Computed values

At the r2SCAN molecular dynamics level, the recoil ejection of TiO from the surface of TiN(100) with each replaced N exchanged for 2 O, 8.4 per nm², starting from the bare surface (kick along the outward normal to the group TiO as a whole with ligands that it shared with its neighbours, which has 1 Ti-N, 3 Ti-O and 2 O-Ti bonds to the surface and whose Ti lies 2.55 Å below the highest atom, 0.71 nm² cell at 0 K, one trajectory after a recoil of 12.57 eV) shows an outward z-displacement of TiO at time 8.77 fs of 0.53 Å, an outward z-displacement of TiO at time 18.26 fs of 1.05 Å, an outward z-displacement of TiO at time 28.79 fs of 1.57 Å, an outward z-displacement of TiO at time 41.56 fs of 2.08 Å, an outward z-displacement of TiO at time 54.63 fs of 2.51 Å and an outward z-displacement of TiO at time 74.28 fs of 3.02 Å.
According to r2SCAN on r2SCAN+rVV10 geometries, reacted InMe3 (split into CH3In (on Ge and Si), CH3 (on Ge) and CH3 (on Si)) on Si0.5Ge0.5(100)-p(2×2) (clean, asymmetric-dimer model) (coverage 0.82 per nm²) (remark: one random arrangement of the alloy; other products may be lower) has a vacuum level with the adsorbate relative to that of the adsorbate-free surface of -0.72 eV.
At the DFT (r2SCAN) level, a single Ni impurity atom in low-density glassy SiO2 (charge 0, mean over cells) (remark: the glass is a bond-switching model) shows a q_Bader(Ni) at the starting point of migration of 0.12 e, a total magnetic moment in the initial state of migration of 0.0 μB, a minimum Ni–neighbour separation at the beginning of the migration path of 1.75 Å and a host strain energy at the start of the migration path of 4.56 eV.
At the DFT (r2SCAN) level, an O atom (bonded to 1 In and 2 Ga; 3.15 Å from the defect) at an O vacancy holding one H (charge -1; as H on metal; the missing O was bonded to 2 In, 1 Ga and 1 Zn; nearest metals Ga at 1.9 Å, Zn at 2.1 Å, In at 2.2 Å, In at 2.4 Å and In at 3.6 Å) in amorphous 3:2:1 indium-gallium-zinc oxide (remark: not checked against measurements; a learned potential made the glass; it may ionize in a larger cell; metals trap two of the electrons, and in HSE06 such forms are almost never as stable as charge +1; without the cell's charged background, about 0.2 eV higher per unit of positive charge; with the core hole its sign may differ) shows an initial-state contribution to the O 1s binding energy shift from the average over O atoms in the defect-free film of -0.21 eV and an O 1s binding energy shift without final-state effects, relative to the same atom in the absence of the defect of -0.02 eV.
According to rev-vdW-DF2//r2SCAN+rVV10, the reaction Al* + DME(g) → Al(DME)* (DME = 1,2-dimethoxyethane) at a top Al atom (originally bonded to 5 F) on α-AlF3(01-12) at its fivefold site (1.92 nm² cell) (remark: not checked against measurements) has a reaction energy of the ligand's uptake of -2.25 eV.
At the PBEsol ΔSCF on r2SCAN+rVV10 geometries level, a surface O atom (bonded to H and Zr, and to Hf of the adsorbate; 0.2 Å above the adsorbate-free surface's top heavy atom) beside intact adsorbed Hf(NMe2)4 on hydroxylated monoclinic ZrO2(-111), with 4.5 bridging OH per nm² (coverage 0.75 per nm²) (remark: its lab check passed, but had no case like this; a bond of the surface opens) shows an O 1s core ionization energy (relative to the vacuum level of the surface with no adsorbate, calibrated using one experimental peak) of 536.36 eV and a ΔEB(O 1s) relative to the substrate line of 1.53 eV.
At the PBEsol on r2SCAN geometries level, Au on Nb's site in amorphous Ni60Nb40 (mean over sites) (remark: not checked against measurements; a learned potential made the glass; only 2 sites gave a value) shows a substitutional defect formation energy (bulk Au and bulk Nb reservoirs) of 0.07 eV.
At the RPBE//rev-vdW-DF2 level, the bond-breaking step that turns adsorbed CH3CCHCCH3 into adsorbed CH3CCHCCH2 plus hydrogen adatom on Co/Si-terminated CoSi2(110) shows an activation energy from the adsorbed reactant of 1.26 eV.
At the DFT (r2SCAN) level, tetragonal MoSi2(110)/β-Si3N4(0001) coincidence interface with Al substituting for Mo (one solute atom per 0.53 nm², matched at 3:1 surface cells, rotated by 29.9°, Si3N4 strained by 3.1% and 2.8%) (remark: not checked against measurements; an idealized interface, with no sites tried inside the Si3N4; the fracture surfaces are metastable; may not be fully relaxed; holds only for this coverage, as the guest rebuilds the face; includes a transfer of charge that parted faces wouldn't have) shows an E_seg^surf for solute left on Si3N4 after separation (reference: substitutional site in bulk MoSi2, negative if bound) of -4.23 eV.
According to hybrid DFT (HSE06), Bi on Si's site next to S on Si's site in diamond cubic Si in Fd-3m (charge 0, spin 1/2, about Cs symmetry, nucleus: Si with 1 S at 2.33 Å and 3 Si at 2.33 to 2.35 Å, with the most spin, mean of 2 alike) (remark: probably depends on the cell's size) has a net unpaired spin inside the atomic Voronoi polyhedron of 0.104 electrons, a PAW-sphere s spin population of the atom of 0.004 electrons, a p-projected spin magnetization within the atom's PAW sphere of 0.034 electrons and a d-orbital spin population in the atom's PAW sphere of 0.001 electrons.
According to harmonic transition-state theory on RPBE//rev-vdW-DF2, the reaction Al(N(CH3)2)(iPr-amd)* → Al(iPr-amd)* + N(CH3)2* on Al-terminated Ni2Al3(10-11) (iPr-amd: N,N'-diisopropylacetamidinate) has a log10 of the forward rate constant in s⁻¹ at 200 °C of 4.4, a log10 of the forward rate constant in s⁻¹ at 300 °C of 5.8, a log10 of the forward rate constant in s⁻¹ at 400 °C of 6.8 and a base-10 logarithm of the per-site reverse rate constant in s⁻¹ at 300 °C and unit coverages of 5.3.
According to r2SCAN+rVV10, Ba-substituted polar orthorhombic Hf0.5Zr0.5O2 with Ba on 3.12% of cation sites and 1.56% of the O sites vacant to compensate it ((001) film at +2% biaxial strain, one quasi-random Zr16Hf15BaO63 cell) has a mean polar shift of the anions from ideal fluorite positions of 0.262 Å.
According to PBEsol on rescaled r2SCAN geometries, an unsupported Ø 0.57 nm nanowire with [010] axial orientation, made of palladium monosilicide in Pnma (6 atoms per repeat, as Pd3Si3, 300 K, current along the wire) (remark: not checked against measurements) has a ballistic Landauer conductance at μ − EF = -0.2 eV of 2.76 G₀, a ballistic Landauer conductance at μ − EF = -0.1 eV of 1.98 G₀, a ballistic Landauer conductance at μ − EF = +0.1 eV of 2.78 G₀ and a ballistic Landauer conductance at μ − EF = +0.2 eV of 2.99 G₀.
At the hybrid DFT (HSE06) level, iron incorporated on the tin sublattice in tetragonal rutile tin dioxide (charge -1, 5 unpaired electrons) shows a shortest Fe–O distance around Fe (×4) of 2.04 Å, a k_stretch(Fe–O) for the 4 nearest O atoms of 2.2 eV/Å², an interatomic distance r between Fe and its 5th–6th closest O atoms of 2.04 Å and a k_stretch(Fe–O) for the 5th–6th nearest O of 1.9 eV/Å².
At the HISS level, an O vacancy with added N near the interface of amorphous Al2O3 on bixbyite In2O3(001) (2.4 Å into the bixbyite In2O3 from interface 1) (remark: one site in one model; the passivant doesn't stay bonded at the defect; the defect moves or rebonds away from this site; includes a wider rearrangement of the stack; an unsure charge correction; the same calculation in HSE06 missed its lab check) shows a +5/+4 transition level above the VBM of bixbyite In2O3 of 1.27 eV.
At the r2SCAN+rVV10 level, the O interstitial near the amorphous HfO2/monolayer MoS2 interface (3.7 Å into the amorphous HfO2 from interface 2, bonded to 1 Hf + 1 O at charge +1, bonded to 3 Hf at charge -2) (remark: one site in one model; the defect moves or rebonds away from this site; its depth differs with its charge; the same calculation in HSE06 missed its lab check) shows an E(0/-2) − Ev, 1L-MoS2 of 0.94 eV.
According to PBE0-D3(BJ)//ωB97X-D3(BJ), HfH2F2 + SiH4 → HfH3F + SiH3F (gas-phase ligand exchange) (remark: not checked against measurements; the saddle lies below the separated products) has a singlet TS enthalpy relative to isolated reactants (T = 298 K) of 95.3 kJ mol⁻¹.
At the transition-state theory on rev-vdW-DF2//r2SCAN+rVV10 level, the reaction N-SiI3* + NH3 → N-SiI2(NH2)* + HI (co-reactant's ligand exchange; following N-H* + SiI4 → N-SiI3* + HI; the grafted Si is bonded to one NH of the surface) on β-Si3N4(0001) with 6.0 NH2 and 6.0 NH per nm² (1.50 nm² cell) (remark: r2SCAN+rVV10 missed its lab check on barriers) shows a base-10 logarithm of the forward reaction rate (s⁻¹ per vacant site) for the gaseous reactant at 1 Torr and 100 °C of -1.2, a base-10 logarithm of the forward reaction rate (s⁻¹ per vacant site) for the gaseous reactant at 1 Torr and 200 °C of -0.7, a base-10 logarithm of the forward reaction rate (s⁻¹ per vacant site) for the gaseous reactant at 1 Torr and 300 °C of -0.4, a base-10 logarithm of the forward reaction rate (s⁻¹ per vacant site) for the gaseous reactant at 1 Torr and 400 °C of -0.1, a log10 of the first-order rate constant in s⁻¹ for barrier crossing from the adsorbed state at 100 °C of 6.1 and a log10 of the first-order rate constant in s⁻¹ for barrier crossing from the adsorbed state at 200 °C of 7.5.
According to RPBE//rev-vdW-DF2, the elementary step Hf(NH)Br3* → HfBr3* + NH* on HfN(100) with mixed Hf/N termination (remark: only an estimate, as no saddle converged) has an activation energy from the adsorbed reactant of 2.44 eV.
According to binary-encounter-Bethe (BEB) theory on G0W0 levels//ωB97X-D3(BJ), gaseous PH2Cl (name: chlorophosphine) (remark: not checked against measurements) has an electron energy at which the ionization cross section peaks of 64 eV.
At the HISS level, Ag on Cd's site in zinc-blende CdTe in F-43m (net spin 1 μB at charge 0 and 0 μB at charge -1) (remark: from an extrapolated curve; such barriers missed their lab check, and real ones can be far lower) shows a classical h⁺ capture barrier (CCD curve crossing, q_initial = -1) of 0.03 eV and a non-radiative hole-capture barrier by Marcus theory, starting from charge state -1 of 0.02 eV.
According to LAK on r2SCAN geometries, an O atom (bonded to 2 Ga and 1 Zn; 2.99 Å from the defect) at an O vacancy (charge +2; the missing O was bonded to 1 Ga and 2 Zn; nearest metals Zn at 2.3 Å, Zn at 2.4 Å, Zn at 2.9 Å, Ga at 3.0 Å and Ga at 3.1 Å) in amorphous In-Ga-Zn oxide (In:Ga:Zn = 1:3:6) (remark: such values missed their lab check; a learned potential made the glass; includes a lasting rearrangement of the glass) has a NQCC C_Q for ¹⁷O of 4.39 MHz.
According to BEEF-vdW on rev-vdW-DF2 geometries, an ordered monolayer of the alcohol C18H38O (R-OH → RO* + H*, R = octadecyl, H* on a surface anion) on β-Ga2O3, clean (010) surface (1.46 molecules per nm², 1 per cell) (remark: this kind of calculation missed its lab check; such changes were mostly too negative; includes a rearrangement of the surface) has a work function change upon coating (vacuum level shift, no band bending) of -0.11 eV.
At the optB88-vdW//rev-vdW-DF2 level, adsorbed NO on Mo(110) with preadsorbed C6H6 at 1.7 per nm² (1.75 nm² cell) (remark: the same calculation in rev-vdW-DF2 missed its lab check on clean surfaces) shows an E_ads (negative if bound) of -3.94 eV.
At the rev-vdW-DF2 level, c-CCCCHCHCH/Rh(100) (remark: this method missed its lab check) shows an energy of formation from CH4(g) and H2(g) of 7.05 eV.
According to RPBE//r2SCAN+rVV10, the etch step (*Ge)2(*GeF)GeF + Br(g) → (*Ge)2GeBrF + *GeF• (Br• breaking the Ge-Ge dimer bond) on F-terminated Ge(100)-(2×1), one F per dimer atom (1.28 nm² cell) (remark: not checked against measurements; without the halogen atom's spin-orbit coupling) has a reaction energy referenced to the separated reactants of -1.40 eV.
At the HISS level, a Ga DB backed by three N atoms near the interface of SiO2 with the polar faces of GaN (0.7 Å into the GaN from interface 1, the Ga face, (0001), of GaN against SiO2, total charge 0, reaction: among the atoms of Ga-F + H2O, a step that breaks Ga-F, Ga-O and Ga-O and forms Ga-O, Ga-O and Ga-F) (remark: one path at one site in one model; a more direct path may be much lower; not checked against measurements) shows a forward activation energy of 0.27 eV and a reverse barrier of 1.76 eV.
At the scalar-relativistic LDA level, a two-atom system of uncharged Re and Os in free space (lowest electronic state found, head-on collision, by centre-of-mass energy) (remark: not checked against measurements) shows a r_min at 300 eV of 0.987 Å, a r_min at 1000 eV of 0.763 Å and a r_min at 3000 eV of 0.581 Å.
According to r2SCAN+rVV10//rev-vdW-DF2, HCOOH* → COOH* + H* on EtCp-precovered Ir(211) (1.6 EtCp/nm²) (1.82 nm² cell) (remark: the same calculation in rev-vdW-DF2 missed its lab check on clean surfaces' barriers; any barrier to entering the layer is left out) has an apparent activation energy relative to the gas-phase reactant of -0.98 eV.
According to PBEsol on HSE06 geometries, W on Hf's site next to Zr on Hf's site in monoclinic HfO2 in P21/c (charge +1, spin 1/2, about C1 symmetry, nucleus: O with 1 W at 1.95 Å and 2 Hf at 2.12 to 2.21 Å, 1.95 Å from the atom with the most spin) has a ¹⁷O isotropic hyperfine coupling constant of 1.41 MHz, a ¹⁷O anisotropic HFCC A_aniso (A∥ = A_iso + 2A_aniso) of -5.42 MHz, a quadrupolar coupling constant χ of oxygen-17 of -2.42 MHz and a net unpaired spin inside the atomic Voronoi polyhedron of 0.039 electrons.
At the HSE06 on r2SCAN geometries level, an O atom (bonded to 2 In and 2 Ga; 2.82 Å from the defect) at an O vacancy (charge 0; the missing O was bonded to 1 In and 3 Ga; nearest metals Ga at 1.4 Å, In at 2.0 Å, Ga at 2.3 Å, Ga at 2.6 Å and Ga at 3.5 Å) in amorphous In-Ga-Zn oxide (In:Ga:Zn = 1:2:1) (remark: such values missed their lab check; a learned potential made the glass) shows a NQCC C_Q for ¹⁷O of -3.45 MHz.
At the HSE06 (relaxed in HSE06) level, interstitial H in amorphous Ga-Zn-O with an Ga/Zn atomic ratio of 1/2 (156-atom sample no. 6) (remark: a learned potential made the glass; the activation energy is too high, to judge by measurements) shows a long-range migration barrier from the lowest-energy site, charge state +1 of 1.19 eV.